{"compound": "phosphorus substituting for a threefold-coordinated silicon atom bonded to three nitrogen atoms close to the interface of SiO2 on Si3N4", "system": "2.0 angstroms inside the Si3N4 (amorphous) from interface 1", "method": "r²SCAN", "remark": "one site in one model; one charge is only metastable; the glass itself may hold the carrier; the same calculation in HSE06 missed its lab check", "+1/0 trap level above the valence band edge of amorphous Si3N4 [eV]": -0.34}